| crystal | symmetry | system | functional | calculated energy gap [eV] |
|---|---|---|---|---|
| Sc4PdIn3 | P4/mmm | (110) surface, 4.6 Å film | HSEsol | 0.00 |